the reaction Ni(iPr-dad)2(g) + 5 CH3OH(g) → Ni(s) + 4 HCN(g) + 5 CO(g) + 12 CH4(g) (iPr-dad: 1,4-diisopropyl-1,4-diazabutadiene) was studied in ωB97M-V with measured sublimation enthalpies (remark: this method missed its lab check), where its reaction enthalpy at 298 K equals 0.95 eV.

the elementary step CH2C(O)CHC(CH2)O* + O* → CH2C(O)CHC(CH)O* + OH* on Ir(100) was studied in harmonic transition-state theory on optB88-vdW//rev-vdW-DF2 (remark: the same calculation in rev-vdW-DF2 missed its lab check on barriers), where its log10 of the forward rate constant in s⁻¹ (200 °C, per site at unit coverages) equals 1.8, its log10 of the forward rate constant in s⁻¹ (300 °C, per site at unit coverages) equals 3.7, its log10 of the forward rate constant in s⁻¹ (400 °C, per site at unit coverages) equals 5.1 and its log10 of the backward rate constant in s⁻¹ (300 °C, per site at unit coverages) equals 3.4.

The recoil ejection of SiF2(OH) from the surface of rearranged form of amorphous SiO2 with OH, then modified (added HF: 4.1 per nm²) (kick along the outward normal to the group SiF2(OH) as a whole, which has 1 Si-O bond to the surface and whose Si lies 2.76 Å below the highest atom, 1.45 nm² cell at 0 K, one trajectory after a recoil of 15.33 eV) was studied in r²SCAN molecular dynamics (remark: a learned potential made the glass), where its magnetic moment within the SiF2(OH)'s atomic spheres (at 8.8 fs) equals 0.00 μB, its magnetic moment within the SiF2(OH)'s atomic spheres (at 19.3 fs) equals 0.00 μB, its magnetic moment within the SiF2(OH)'s atomic spheres (at 29.8 fs) equals 0.00 μB, its magnetic moment within the SiF2(OH)'s atomic spheres (at 43.3 fs) equals 0.00 μB, its magnetic moment within the SiF2(OH)'s atomic spheres (at 59.8 fs) equals 0.00 μB and its magnetic moment within the SiF2(OH)'s atomic spheres (at 85.3 fs) equals 0.00 μB.

Within transition-state theory on RPBE//r²SCAN+rVV10, the reaction O-Y(C5H5)2* + H2O → O-Y(C5H5)(OH)* + CpH (co-reactant's ligand exchange; following O-H* + YCp3 → O-Y(C5H5)2* + CpH; the grafted Y is bonded to one O and one OH of the surface) on hydroxylated bixbyite Y2O3(111) (3.1 bridging OH nm⁻²) (1.94 nm² supercell) (remark: r2SCAN+rVV10 missed its lab check on barriers; the barrier may be largely the molecule's release from another site) is found to have a log10 of the rate of crossing the barrier in s⁻¹ (from the gas at 1 Torr, per free site, 200 °C) of -0.3, a log10 of the rate of crossing the barrier in s⁻¹ (from the gas at 1 Torr, per free site, 300 °C) of 0.2, a log10 of the rate of crossing the barrier in s⁻¹ (from the gas at 1 Torr, per free site, 400 °C) of 0.6, a log10 of the rate constant of crossing the barrier in s⁻¹ (from the adsorbed state, 100 °C) of 2.9, a log10 of the rate constant of crossing the barrier in s⁻¹ (from the adsorbed state, 200 °C) of 5.0 and a log10 of the rate constant of crossing the barrier in s⁻¹ (from the adsorbed state, 300 °C) of 6.4.

A surface Hf atom (bonded to 6 O; 0.9 Å below the adsorbate-free surface's top heavy atom) beside reacted Si2H6 (split into H5Si2 (on Hf and O) and H (on Hf)) on bare monoclinic HfO2(001) (coverage 0.95 per nm²) was studied in r²SCAN ΔSCF on r²SCAN+rVV10 geometries (remark: its lab check passed, but had no case like this; the surface is metastable, as it has a lower form; its calibration, in a metal, may not carry over; other products may be lower; less sure for a transition metal in a compound), where its core-level Hf 4f7/2 binding energy (from the vacuum level of the adsorbate-free surface, calibrated to one measured line) equals 22.08 eV.

Within binary-encounter-Bethe (BEB) theory on G0W0 levels//ωB97X-D3(BJ), gaseous Ge2H4 (name: digermene) (remark: not checked against measurements) is found to have a total electron-impact ionization cross section at 70 eV of 9.70 Å², a total electron-impact ionization cross section at 100 eV of 8.72 Å², a total electron-impact ionization cross section at 200 eV of 6.19 Å², a total electron-impact ionization cross section at 500 eV of 3.33 Å² and a total electron-impact ionization cross section at 1000 eV of 1.95 Å².

An O atom (bonded to 2 In and 1 Ga; 3.10 Å from the defect) at an O vacancy (charge +2; the missing O was bonded to 1 In, 1 Ga and 1 Zn; nearest metals In at 2.3 Å, Zn at 2.7 Å, Zn at 2.7 Å, Ga at 3.2 Å and Ga at 3.4 Å) in amorphous mixed oxide of indium, gallium and zinc in the atomic proportions 4:2:3 was studied in r2SCAN (remark: not checked against measurements; a learned potential made the glass; includes a lasting rearrangement of the glass; without the cell's charged background, about 0.2 eV higher per unit of positive charge; with the core hole its sign may differ), where its initial-state O 1s binding-energy shift (relative to its element's mean in the defect-free film) equals 0.03 eV and its initial-state O 1s binding-energy shift (relative to the same atom without the defect) equals -0.18 eV.

the SiH3 adsorbate on a tetragonal WSi2(112) slab with Si termination and a pre-existing O adlayer of 14.5 atoms nm⁻² (supercell area of 1.24 nm²) was studied in rev-vdW-DF2 (remark: the surface itself rearranges; the layer has a lower arrangement that the search missed; may include a further rebuilding of the surface), where its net Bader charge on the adsorbate equals 0.11 e, its work function change on adsorption equals -0.10 eV and its highest harmonic wavenumber of the adsorbate equals 2173 cm-1.

Within r²SCAN+rVV10, a free-standing (110) film of 6 cation layers cut from rutile (P42/mnm) SnO2 (2×1 cell, bare, doped with 1 Zn for Sn and 1 O vacancy per 43 Å² cell, dopants in the second cation layer) (remark: not checked against measurements) is found to have a mean effective coordination number of Zn of 5.0, a mean bond length of Zn of 2.035 Å, a mean Bader charge of Zn of 1.36 e, a shortest distance from Zn to O vacancy of 2.21 Å and a mean change in the bond vectors far from the dopants of 0.01 Å.

SiCl2I adsorbed on the (010) surface of ScSi with mixed Sc/Si termination (lattice parameters c < a < b) was studied in optB88-vdW//rev-vdW-DF2 (remark: the same calculation in rev-vdW-DF2 missed its lab check), where its formation energy (against HCl(g), SiH4(g), HI(g) and H2(g)) equals -5.11 eV.

Within r2SCAN, one additional Cl atom incorporated in an amorphous Ta50Si20N30 matrix (mean value for the set of cells) (remark: not checked against measurements; a lower path may have been missed; the chain of hops may not join up in DFT; a learned potential made the glass) is found to have a zero-point correction to the activation energy of permeation (from Cl2 gas) of 0.02 eV.

Within PBEsol, O grain-boundary diffusion in fcc Ag along the Σ5 (310)[001] symmetric tilt boundary (remark: the same calculation in r2SCAN missed its lab check) is found to have an energy of the substitutional O above the most stable state of O there of 0.44 eV and an energy of the interstitial O above the most stable state of O there of 0.00 eV.

The band of the antisymmetric Al-N stretch of NH bonded to three Al (one mode per cell) at the reacting site before the step N-H* + MoO2Cl2 → N-MoO2Cl* + HCl on AlN(10-10) with 1 ML NH2 atop surface Al and 1 ML H atop surface N (one per site) (0.9 nm² surface cell) was studied in r²SCAN+rVV10 (remark: not checked against measurements; less sure, as it couples to atoms that were held), where its infrared intensity (per cell, field normal to the surface) equals 0.4 km/mol.

Within PBEsol on rescaled r²SCAN geometries, a free-standing 1.22 nm thick (100) film of PtAl (P213) (10 atomic layers, both faces Al/Pt-terminated and cut 0.92 Å above the next Al/Pt layer, with 4.2 H atoms/nm² adsorbed in an ordered layer on the top face, 300 K, current along the less conductive in-plane <100> axis) (remark: not checked against measurements) is found to have a ballistic conductance per width of 4.32 G₀/nm, a ballistic conductance per cross-sectional area of 0.275 ×10¹⁵ S/m², a ratio to the bulk's ballistic conductance per area of 1.32, a ratio to the bulk's conductivity (at the same constant relaxation time) of 1.08 and a ratio to the clean film's ballistic conductance (along the same crystal direction) of 0.845.

Within harmonic transition-state theory on RPBE//rev-vdW-DF2, *HCOOH → *COOH + *H on CO*-precovered Mo(110), 10.7 CO* nm⁻² (supercell area of 1.12 nm²) (remark: the barrier may be too high, as the path starts above the reactants' lowest state; any barrier to entering the layer is left out) is found to have a log10 of the reaction probability per collision from the gas (300 °C, if the layer doesn't block it) of -20.3.

Within ωB97M-V/SMD//B3LYP-D4, the oxidation of the Ga–P bond in Ga(OH)2(H2O)-PH2 (a cluster model of GaP) by aqueous H2O2 in the presence of H3O⁺ (stepwise oxidation mechanism, with 3 additional explicit waters, etchant as a preformed complex at 1 M) (remark: this method missed its lab check; probably too high, as this functional overestimates saddles with a long O-O bond; the metal has fewer neighbors than in many solids, so may react far more easily than its film; the metal may hold too few waters; ωB97M-V's barriers on metals are below measured ones) is found to have a log10 of the Eyring rate per bond in s⁻¹ (25 °C, 1 mol/L of preassociated etchant) of -4.7.

Se-doped AlP (F-43m, 6.25% of P sites substituted, 1.5×10²¹ cm⁻³) (neutral dopants in a periodic supercell, undoped r2SCAN lattice parameters, without SOC) was studied in LAK on r²SCAN geometries (remark: not checked against measurements), where its shift on doping of the lowest level into which the conduction band edge splits equals -0.272 eV, its spectral weight of the lowest level into which the conduction band edge splits equals 33 %, its shift on doping of the second-lowest level into which the conduction band edge splits equals 0.028 eV and its spectral weight of the second-lowest level into which the conduction band edge splits equals 67 %.

substitutional W on an Zn site with added H near the amorphous HfO2/amorphous InGaZn4O7 interface (distance from interface 1 into the amorphous HfO2: 0.3 Å) was studied in HSE06 (remark: one site in one model; includes a wider rearrangement of the stack; the passivant doesn't stay bonded at the defect; not checked against measurements), where its binding energy (positive if bound) relative to a free H atom (charge +4 before and after) equals 2.05 eV, its binding energy (positive if bound) relative to a free H atom (Fermi level at the VBM of amorphous InGaZn4O7) equals 4.84 eV, its binding energy (positive if bound) relative to a free H atom (Fermi level at mid-gap of amorphous InGaZn4O7) equals 3.61 eV and its binding energy (positive if bound) relative to a free H atom (Fermi level at the CBM of amorphous InGaZn4O7) equals 2.37 eV.

Within HSE06, the O-Ti pair (O_C–Ti_Si) in 4H-SiC (P6_3mc, hexagonal) (4H polytype, charge -1, spin 1/2, on the hexagonal site of C and the quasi-cubic site of Si, about Cs symmetry, nucleus: Ti with 1 O at 2.04 Å, 3 C at 2.07 to 2.30 Å and 1 Si at 2.61 Å, part of the defect and with the most spin) is found to have a net spin on the atom (in its Voronoi cell) of 0.844 electrons, a net s spin on the atom (in its PAW sphere) of 0.008 electrons, a net p spin on the atom (in its PAW sphere) of 0.006 electrons and a net d spin on the atom (in its PAW sphere) of 0.757 electrons.

initially bare Si(111), with adatoms and rest atoms (2×2), after adsorbing 5.9 HBr per nm² (1.53 nm² cell) was studied in RPBE//r²SCAN+rVV10 (remark: a rebuilt layer, which a real surface needn't reach; r2SCAN+rVV10 missed its lab check on level shifts), where its shift of the vacuum level from the unmodified surface (against the potential deep in the slab) equals 0.43 eV.

Within r2SCAN, PtAl2 (Fm-3m) (fluorite-type structure, in shear on (001) along [110], other stresses relaxed) is found to have a true shear stress (at 1.4% shear strain) of 0.71 GPa, a true shear stress (at 3.5% shear strain) of 1.69 GPa and a true shear stress (at 7% shear strain) of 3.46 GPa.

Within r²SCAN ΔSCF, P on Si's site next to P on Si's site in Si2N2O (Cmc21) (charge 0, atom: P with 3 N at 1.53 to 1.68 Å and 1 O at 1.58 Å, part of the defect) (remark: such values missed their lab check, which had only other elements) is found to have a core-level P 2p binding-energy shift (relative to P on Si's site at charge +1) of -1.82 eV, an initial-state part of the P 2p shift (relative to P on Si's site at charge +1) of -1.85 eV and a final-state (screening) part of the P 2p shift (relative to P on Si's site at charge +1) of 0.03 eV.

Within HSE06 ΔSCF on r²SCAN+rVV10 geometries, a Hf atom (bonded to 4 Cl, and to 2 N of the surface) of intact adsorbed HfCl4 on GaN(10-10), with one NH2 on each top Ga and one H on each top N (coverage 1.01 per nm²) (remark: its lab check passed, but had no case like this; its calibration, in a metal, may not carry over; less sure for a transition metal in a compound) is found to have a core-level Hf 4f7/2 binding energy (from the vacuum level of the adsorbate-free surface, calibrated to one measured line) of 21.12 eV.

Within r²SCAN+rVV10, Re_4 cluster on monolayer MoSe2 (lowest-energy structure found, unreacted with the surface) (remark: this method missed its lab check; rests on an intact structure that is metastable against reacting with the surface) is found to have a binding energy per atom against isolated adatoms (positive if bound) of 2.66 eV, an energy to detach one atom as an isolated adatom of 3.99 eV, an energy per atom relative to the bulk metal of 4.01 eV, a binding energy per atom against free atoms (positive if bound) of 3.95 eV and an energy to split into adsorbed clusters of 2 and 2 atoms of 4.63 eV.